scalar-relativistic r2SCAN gives a neutral La atom interacting with a neutral Re atom in vacuum (lowest electronic state found, spin-unrestricted) a net number of unpaired spins (0.4 Å apart) of 2, a net number of unpaired spins (0.45 Å apart) of 2, a net number of unpaired spins (0.5 Å apart) of 2, a net number of unpaired spins (0.9 Å apart) of 2, a net number of unpaired spins (1 Å apart) of 0.00 and a net number of unpaired spins (1.1 Å apart) of 0.00.